Simulation summary

compound  system  method  remark  ⁶⁷Zn C_Q [MHz]  EFG asymmetry parameter η
a-InGaZnO4 (cooling rate 270 K/ps)  Zn atom (neighbours O at 1.93, 2.01 and 2.02 Å; H at 1.65 Å; nearest metal Zn at 2.98 Å; 1.65 Å from the defect) at an O vacancy holding one H (charge +1; as H on metal; the missing O was bonded to 1 In and 2 Zn; nearest metals Zn at 1.8 Å, In at 2.2 Å, Zn at 2.3 Å, In at 2.8 Å and Ga at 3.1 Å)  HSE06 on r2SCAN geometries  such values missed their lab check; a learned potential made the glass; includes a lasting rearrangement of the glass  -14.0  0.71